Calculated properties

According to r2SCAN+rVV10, a neutral P vacancy (next to 4 Ga) in In3Ga5P2Sb6 (Pmm2) (32-atom cell, from the pure elements) (remark: doubtful: it includes the strain energy of another functional's geometry) has an E_f of 2.42 eV. At the PBEsol level, a neutral Zn-on-Te antisite in Zn4Se3Te (Amm2) (32-atom cell, from the pure elements) shows an E_f of 3.66 eV. At the PBEsol level, a neutral P-on-As antisite defect (P_As) (site 1 of 3) in Al6PAs3Sb2 (Pm) (24 atoms per supercell, pure elements as reference) shows an E_f of -0.20 eV. According to r2SCAN, a neutral S-on-Ag antisite in AgMnTiS4 (Imma) (28-atom cell, from the pure elements) (remark: doubtful: it includes the strain energy of another functional's geometry) has an E_f of 1.38 eV. According to MACE-MPA-0 (machine-learned potential), a neutral O interstitial in KLi6IrO6 (R-3m) (28-atom cell, from the pure elements) has an E_f of 0.58 eV. At the PBEsol level, the neutral O interstitial (O_i) in Y2ZrN3 (I4/mmm) (30 atoms per supercell, pure elements as reference) shows an E_f of -1.07 eV. According to PET-MAD-S 1.6 (machine-learned potential), a neutral Al-on-Zn antisite defect (Al_Zn) in Zn3Al2Te6 (R3) (33 atoms per supercell, pure elements as reference) has an E_f of 0.21 eV. According to LDA, a neutral Zn vacancy (next to 4 S) in CdZn3S3Se (P3m1) (32-atom cell, from the pure elements) (remark: doubtful: it includes the strain energy of another functional's geometry) has an E_f of 4.02 eV. At the HSE06 level, the neutral O vacancy (V_O) (next to 1 Ir and 5 Li) in Li3IrO4 (P-1) (32 atoms per supercell, pure elements as reference) (remark: doubtful: it includes the strain energy of another functional's geometry) shows an E_f of 3.15 eV. According to HSE06, a neutral N-on-Ga antisite in Sc3GaN (Pm-3m) (35-atom cell, from the pure elements) (remark: doubtful: it includes the strain energy of another functional's geometry) has an E_f of 2.15 eV. According to SevenNet-0 (machine-learned potential), the neutral K vacancy (V_K) in KBrF4 (potassium tetrafluorobromate(III)) (I4/mcm) (24 atoms per supercell, pure elements as reference) (remark: doubtful: it relaxed to a cell whose proportions differ from the given one's by over 8%) has an E_f of 5.17 eV. According to r2SCAN, a neutral Rh vacancy (site 5 of 5) in Rh14CuAl (P4/mmm) (32-atom cell, from the pure elements) has an E_f of 1.79 eV. According to HSE06, the neutral Kr interstitial (Kr_i) in Hf6NS (P-31c) (32 atoms per supercell, pure elements as reference) (remark: doubtful: it includes the strain energy of another functional's geometry) has an E_f of 6.83 eV. At the PBEsol level, the neutral B interstitial (B_i) in MoPd6Zn (P4/mmm) (32 atoms per supercell, pure elements as reference) shows an E_f of 0.34 eV. At the r2SCAN level, a neutral Sr self-interstitial (Sr_i) in Sr5AgO6 (C2/m) (36 atoms per supercell, pure elements as reference) (remark: doubtful: a label or description may not fit the structure that was computed) shows an E_f of -3.24 eV. According to MACE-MPA-0 (machine-learned potential), a neutral Ba-on-In antisite defect (Ba_In) in Ba9In4N (P-1) (28 atoms per supercell, pure elements as reference) has an E_f of 1.25 eV.